DFT results

compound, symmetry, case, functional, remark, result, observed
ScCuHf2N4, Cmcm, -, GAM, -, direction-averaged hole mass m_h (harmonic mean) 0.953 m₀, -
C10H10O4S2, P-1, external pressure of 2 GPa, MGGAC, -, direction-averaged hole mass m_h (harmonic mean) 1.413 m₀, -
C10H14O4Pt, P-1, at 6 GPa, LDA, doubtful, direction-averaged hole mass m_h (harmonic mean) 1.350 m₀, -
Hf3ZrS6Se2, C2/m, -, r2SCAN+rVV10, -, direction-averaged hole mass m_h (harmonic mean) 0.328 m₀, -
9R-zinc monosulfide, -, -, r²SCAN, -, direction-averaged hole mass m_h (harmonic mean) 0.439 m₀; isotropic shear modulus μ (Hill approximation) 35.43 GPa; isotropic Young's modulus in the Voigt–Reuss–Hill (VRH) scheme 92.37 GPa; C11 129.2 GPa; C12 58.80 GPa, "ZnS (phase not stated): hole mass 0.58 m_e, Young's modulus 74.5 GPa; ZnS (β, F-43m): shear modulus 31.2 GPa"
FrK2AgAu2Sb2, C2/m, -, PBEsol, doubtful, direction-averaged hole mass m_h (harmonic mean) 0.289 m₀, -
C3H6N8, P-1, (001) in-plane biaxial strain of +2%, r2SCAN+D4, doubtful, direction-averaged hole mass m_h (harmonic mean) 3.254 m₀, -
AgAlPbSe4, I-4, -, SCAN, -, direction-averaged hole mass m_h (harmonic mean) 0.280 m₀, -
C6H6S6, P21/c, external pressure of 6 GPa, vdW-DF-cx, doubtful, direction-averaged hole mass m_h (harmonic mean) 1.835 m₀, -
Au4CoSn2S7, C2, -, PBEsol, not the ground state; doubtful: the gap is so narrow that the bands may be inverted, direction-averaged hole mass m_h (harmonic mean) 2.093 m₀, -
CH4N2Te, Pnma, -, PBEsol+D3, doubtful, direction-averaged hole mass m_h (harmonic mean) 2.700 m₀, -
C2As2F12N2Te4, P21/c, external pressure of 2 GPa, MS0, doubtful, direction-averaged hole mass m_h (harmonic mean) 3.384 m₀, -
Pb3Hf2S7, I4/mmm, -, SCAN+rVV10, -, direction-averaged hole mass m_h (harmonic mean) 0.895 m₀, -
ZnWSe4, Cc, -, AK13, -, direction-averaged hole mass m_h (harmonic mean) 0.752 m₀, -
ScSbTe3, Cmc21, -, r2SCAN+rVV10, doubtful, direction-averaged hole mass m_h (harmonic mean) 0.285 m₀, -
C10H10F6ClN2P, C2/m, +4.5% shear strain between [100] and [010], HSE06+D3, -, direction-averaged hole mass m_h (harmonic mean) 8.032 m₀; elastic strain energy 0.149 meV/atom; shear component of the stress tensor 0.048 GPa, -
W3MoO12, Pmm2, "+1% (010) biaxial strain, out-of-plane dimension fixed", r²SCAN, doubtful, direction-averaged hole mass m_h (harmonic mean) 1.624 m₀, -
ScIn3AlN5, Imm2, -, LDA, -, direction-averaged hole mass m_h (harmonic mean) 0.699 m₀, -
K3Na2AuO2Te, P-4m2, (001) in-plane biaxial strain of -2%, LDA, -, direction-averaged hole mass m_h (harmonic mean) 1.145 m₀; elastic strain energy 4.201 meV/atom; mean biaxial stress (tension positive) -1.412 GPa, -
C26H26S2, P-1, external pressure of 4 GPa, LDA, doubtful, direction-averaged hole mass m_h (harmonic mean) 1.107 m₀, -
TlVF8, Amm2, +1% uniaxial deformation along [001], rSCAN, doubtful, direction-averaged hole mass m_h (harmonic mean) 0.903 m₀, -
C5H4I2OS2, C2/c, -, r2SCAN+D3(BJ)-ATM, -, direction-averaged hole mass m_h (harmonic mean) 0.930 m₀, -
KRb3Li4Te4, I4mm, (001) in-plane biaxial strain of -1%, N12, doubtful, direction-averaged hole mass m_h (harmonic mean) 0.798 m₀, -
ZnHfSe3, R-3, external pressure of 6 GPa, mBJ, -, direction-averaged hole mass m_h (harmonic mean) 0.465 m₀, -
C18H8N4O2, C2/m, external pressure of 6 GPa, rVV10, -, direction-averaged hole mass m_h (harmonic mean) 1.529 m₀, -
Al2Se3S2, Cm, -, r2SCAN+D3(BJ), -, direction-averaged hole mass m_h (harmonic mean) 0.427 m₀, -
Sr2ZnNSb, P21/m, -, MGGAC, -, direction-averaged hole mass m_h (harmonic mean) 0.267 m₀, -
Ge3Si, C2/m, +1.5% uniaxial deformation along [100], PBEsol, doubtful: the gap is so narrow that the bands may be inverted, direction-averaged hole mass m_h (harmonic mean) 0.074 m₀, -
In4Ga2Se5S, P3m1, external pressure of 2 GPa, r2SCAN+D3(BJ), -, direction-averaged hole mass m_h (harmonic mean) 0.230 m₀, -
Ca3MoO6, C2/m, -, PBEsol, doubtful, direction-averaged hole mass m_h (harmonic mean) 4.154 m₀, -
CaSnC2O6, R-3, (0001) in-plane biaxial strain of -1.5%, LDA, -, direction-averaged hole mass m_h (harmonic mean) 2.237 m₀; elastic strain energy 1.784 meV/atom; mean biaxial stress (tension positive) -1.499 GPa, -
Sr2HfSe4, I4/mmm, -, r²SCAN, -, direction-averaged hole mass m_h (harmonic mean) 0.662 m₀, -